DFT results

DFT (r2SCAN) gives rhombohedral NaNCO (space group R3m) a lattice parameter a of 3.561 angstrom, a cell length c of 15.07 angstrom, a density of 1.956 g cm⁻³, an average nearest-neighbor distance of 1.504 angstrom, a minimum first-shell coordination distance d_min of O of 1.225 angstrom and a maximum distance from O to its first-shell neighbors of 1.225 angstrom. Measurements on it find a = 3.576, c = 15.1 Å and a density of 1.937 g/cm³ (F5_1 type).
DFT-PBEsol predicts that tetragonal scandium titanium niobium germanide (Sc2TiNbGe2) (space group P-4m2) has an electronic density of states near the Fermi level (within about 0.2 eV) of 0.879 states/eV per atom, a Voigt–Reuss–Hill shear modulus of 46.28 GPa, a modulus of elasticity (Hill average) of 122.3 GPa, an elastic stiffness coefficient c11 of 140.2 GPa, an elastic stiffness coefficient c12 of 122.2 GPa and an elastic stiffness coefficient c13 of 67.75 GPa.
DFT-PBEsol predicts that hexagonal intermetallic La2Ni3Sn (space group P-6m2) has an elastic stiffness coefficient c33 of 92.88 GPa, an elastic stiffness coefficient c44 of 25.58 GPa, an isotropically averaged Drude plasma energy of 3.180 eV, a free-carrier plasma energy in the ab plane of 3.470 eV, a c-axis Drude plasma frequency of 2.501 eV and a product of resistivity and electron mean free path, averaged over directions of 17.49 10⁻¹⁶ Ω m².
DFT (r2SCAN) predicts that tetragonal K2Na2SeTe (space group P4mm) (remark: without LO-TO splitting) has a highest optical phonon frequency at Γ of 199 1/cm.
DFT-PBEsol gives tetragonal Cs2PoBr2Cl4 (space group I4/mmm) an orientationally averaged electronic relative permittivity εr,∞ of 3.531, an isotropically averaged refractive index n(λ → ∞) of 1.879 and a Δn (ne − no) of 0.085.
DFT (LDA) gives trigonal scandium indium aluminum nitride (Sc3InAl2N6) (space group P-3m1) an electron effective mass of 0.46 m₀.
DFT-PBEsol gives HfNbCN (space group P-6m2) a bulk modulus B0 of 289 GPa.
r²SCANh+SOC predicts that BaAg2SiSTe3 (space group Cm) has an average volume per atom of 30.3 Å3/atom.
hybrid DFT (HSE06) gives InGa4As2Sb3 (space group R3m) (+1.5% uniaxial strain along [0001]) an average volume per atom of 27.9 Å3/atom.
DFT (r2SCAN) gives monoclinic Zn4Hg2Se4TeS (space group Cm) a lattice parameter a of 15.47 angstrom, a b-axis length of 4.111 angstrom, a cell length c of 9.910 angstrom, a density of 6.250 g cm⁻³, an average nearest-neighbor distance of 2.481 angstrom and an angle between the a and c axes of the conventional cell of 106.3 deg.
RPA@r²SCAN gives B8 AlAs a ΔHf of -0.36 eV atom⁻¹. When AlAs (F-43m) is measured, the formation enthalpy is -0.6027 eV/atom (298.15 K).
hybrid DFT (HSE06) predicts that tetragonal copper indium germanide (Cu5InGe) (space group P4/mmm) (remark: doubtful: it includes the strain energy of another functional's geometry) has a ΔHf of 0.04 eV atom⁻¹.